[HSE06] Zr5Sb3 [P6_3/mcm, No. 193], Vac_Zr^{0} (8-fold site), 32-atom host supercell, Zr-rich regime (remark: doubtful: it includes the strain energy of another functional's geometry): defect formation enthalpy ΔH_f = 1.28 eV
[HSE06] Ca5VO6 [C2/m, No. 12], Va_Ca^{0} (site 2 of 3), vs. pure elements, 36 atoms/cell (remark: not the ground state; doubtful: it includes the strain energy of another functional's geometry): defect formation enthalpy ΔH_f = 2.69 eV
[r²SCAN] Pb6Se5Te [C2/m] (remark: doubtful): conduction-band effective mass = 0.15 m₀
[PBEsol] Ni3Au2CuSn6 [P-31m], (11-20) surface, 10.6 Å film: computed E_g = 0.00 eV
[PET-MAD-S 1.6 (machine-learned potential)] FrRbK2BrCl3 [Pm]: VRH shear modulus G = 8.34 GPa, Hill-averaged Young's modulus = 21.21 GPa, maximum phonon frequency at Γ (simulation cell) = 142.5 1/cm, formation energy referenced to the P2/m phases of FrRbK2Cl4 and FrRbK2Br4 = 0.847 meV/atom, isotropic Poisson ratio (VRH) = 0.271, polycrystalline P-wave velocity = 2.893 km s⁻¹
[r2SCAN+D3(BJ)] InGaAlN3 [P6_3mc, No. 186], In_Al^{0}, vs. pure elements, 48 atoms/cell: defect formation enthalpy ΔH_f = 2.98 eV
[optPBE-vdW] Ti3Ta2NbRu6 [I4mm, No. 107], Vac_Ru^{0} (site 1 of 3), 24-site supercell: DOS near E_F (about ±0.4 eV) = 0.830 states/eV per atom
[PBEsol] CsIF6 [R-3, No. 148]: second-order elastic constant C33 = 20.57 GPa, second-order elastic constant C44 = 3.23 GPa, isotropic Poisson ratio (VRH) = 0.240, polycrystalline P-wave velocity = 2.018 km s⁻¹, transverse sound velocity v_t of the polycrystalline aggregate = 1.181 km s⁻¹, θ_D from elastic constants = 144.5 K
[HSE06] Ir2ZnGa [Fm-3m] (remark: doubtful): DOS near E_F (about ±0.4 eV) = 0.219 states/eV per atom
[PET-MAD-S 1.6 (machine-learned potential)] Ra2GeO4(100) slab [I4/mmm, No. 139], d_slab = 10.1 Å: surface energy σ = 1.09 J/m^2
[r²SCAN] Ni, Sb_Ni, 1 in every 27 substituted: a = 3.514 Å, average distance from the impurity site to the 12 nearest atoms = 2.536 Å, per-atom volume change ΔV/V_0 = 3.329 %
[PBEsol+U] cubic AlN [F-43m, No. 216], Ag_Al, 1 in every 27 substituted: cell spin magnetic moment = 2 μ_B, maximum site-projected spin moment = 0.348 μ_B
[HSE06] Sr2H2BrI [P4mm, No. 99], S_Br, 1 in every 4 substituted: a = 4.243 Å, unit-cell edge length c = 8.088 Å, average distance from the impurity site to the 8 nearest atoms = 3.066 Å, per-atom volume change ΔV/V_0 = -1.661 %
[PET-OMAD-S (machine-learned potential)] Ag2HgGeTe4 [I-4, No. 82]: ΔH_f = -0.04 eV per atom
[PET-OMat-S (machine-learned potential)] Sn2Ge6Se7Te [Pm], neutral Ge vacancy (site 5 of 6), 32-atom cell, from the pure elements (remark: doubtful: it includes the strain energy of another functional's geometry): defect formation enthalpy ΔH_f = 0.91 eV
[AM05] LiLaGe2 [Pnma, No. 62], Vac_Ge^{0} (4-fold site), 32-site supercell: DOS near E_F (about ±0.4 eV) = 0.335 states/eV per atom